{"compound": "tulameenite (FePt₂Cu)", "method": "SOGGA", "E_form [eV atom⁻¹]": -0.19}